Simulation summary

Compound, Space group, Method, Result
monoclinic Br1 Cl2 Ga1 Pb1, P2_1/m, r2SCAN shifted to the HSE06 gap + SOC, n∞ 2.09; high-frequency relative permittivity 4.38; index of refraction at 589 nm 2.20; optical birefringence (λ → ∞) 0.025; optical birefringence at 589 nm 0.036; constringence 14
hexagonal Ca1 Cs5 F15 Ni4, P6_3/mmc, r2SCAN+U shifted to the HSE06 gap, n∞ 1.54; high-frequency relative permittivity 2.37; index of refraction at 589 nm 1.55; optical birefringence (λ → ∞) 0.010; optical birefringence at 589 nm 0.010; constringence 79
tetragonal Au2 O4 Zn1, I4_1/a, r2SCAN shifted to the HSE06 gap, n∞ 2.64; high-frequency relative permittivity 6.95; index of refraction at 589 nm 2.82; optical birefringence (λ → ∞) 0.128; optical birefringence at 589 nm 0.135; constringence 11
monoclinic In2 K2 O6 Sn1, C2/m, r2SCAN shifted to the HSE06 gap, n∞ 1.79; high-frequency relative permittivity 3.22; index of refraction at 589 nm 1.83; optical birefringence (λ → ∞) 0.084; optical birefringence at 589 nm 0.091; constringence 34
orthorhombic Mg1 O3 V1, Cmcm, r2SCAN+U shifted to the HSE06 gap, n∞ 1.77; high-frequency relative permittivity 3.14; index of refraction at 589 nm 1.80; optical birefringence (λ → ∞) 0.186; optical birefringence at 589 nm 0.200; constringence 33
hexagonal As2 Mg1 O6, P6_3/mcm, r2SCAN shifted to the HSE06 gap, n∞ 1.82; high-frequency relative permittivity 3.30; index of refraction at 589 nm 1.84; optical birefringence (λ → ∞) 0.070; optical birefringence at 589 nm 0.073; constringence 58
La4Mn3TiO12, P-1, r2SCAN+U shifted to the HSE06 gap, n∞ 2.45; high-frequency relative permittivity 5.98; index of refraction at 589 nm 2.85; optical birefringence (λ → ∞) 0.206; optical birefringence at 589 nm 1.045; lowest photon energy with direct absorption coefficient α_dir ≥ 1 μm⁻¹ 1.71 eV
monoclinic Hg1 P2, P2_1/c, r2SCAN shifted to the HSE06 gap, n∞ 3.44; high-frequency relative permittivity 11.9; index of refraction at 589 nm 3.73; optical birefringence (λ → ∞) 0.461; optical birefringence at 589 nm 0.727; lowest photon energy with direct absorption coefficient α_dir ≥ 1 μm⁻¹ 0.88 eV
tetragonal Al1 In1 S4 Zn1, I-4, r2SCAN shifted to the HSE06 gap, n∞ 2.26; high-frequency relative permittivity 5.11; index of refraction at 589 nm 2.36; optical birefringence (λ → ∞) 0.003; optical birefringence at 589 nm 0.006; constringence 17
monoclinic H8 N4 Te1 Zn1, P2_1, r2SCAN+rVV10 shifted to the HSE06 gap, n∞ 1.97; high-frequency relative permittivity 3.88; index of refraction at 589 nm 2.04; optical birefringence (λ → ∞) 0.116; optical birefringence at 589 nm 0.137; constringence 19
hexagonal Mn3 O8 Zn2, P6_3mc, r2SCAN+U shifted to the HSE06 gap, n∞ 2.38; high-frequency relative permittivity 5.66; index of refraction at 589 nm 2.52; optical birefringence (λ → ∞) 0.200; optical birefringence at 589 nm 0.226; constringence 12
trigonal As4 Ca3 Cu2 Zn2, P-3m1, r2SCAN shifted to the HSE06 gap, n∞ 3.28; high-frequency relative permittivity 10.7; index of refraction at 589 nm 3.94; optical birefringence (λ → ∞) 0.210; optical birefringence at 589 nm 0.306; lowest photon energy with direct absorption coefficient α_dir ≥ 1 μm⁻¹ 1.74 eV
C12H6F4, P-1, r2SCAN+rVV10 shifted to the HSE06 gap, n∞ 1.87; high-frequency relative permittivity 3.50; index of refraction at 589 nm 1.98; optical birefringence (λ → ∞) 0.846; optical birefringence at 589 nm 1.047; lowest photon energy with direct absorption coefficient α_dir ≥ 1 μm⁻¹ 3.57 eV
triclinic Al1 Cr3 Li4 O8, P-1, r2SCAN+U shifted to the HSE06 gap, n∞ 1.94; high-frequency relative permittivity 3.75; index of refraction at 589 nm 1.97; optical birefringence (λ → ∞) 0.126; optical birefringence at 589 nm 0.138; constringence 40
Ba2LaWO6, P21/c, r2SCAN+U shifted to the HSE06 gap, n∞ 2.23; high-frequency relative permittivity 4.98; index of refraction at 589 nm 2.06; optical birefringence (λ → ∞) 0.045; optical birefringence at 589 nm 0.132; lowest photon energy with direct absorption coefficient α_dir ≥ 1 μm⁻¹ 1.55 eV
tetragonal Ca2 O1 P2 Sr2, I4/mmm, r2SCAN shifted to the HSE06 gap, n∞ 2.51; high-frequency relative permittivity 6.30; index of refraction at 589 nm 2.84; optical birefringence (λ → ∞) 0.073; optical birefringence at 589 nm 0.193; lowest photon energy with direct absorption coefficient α_dir ≥ 1 μm⁻¹ 1.90 eV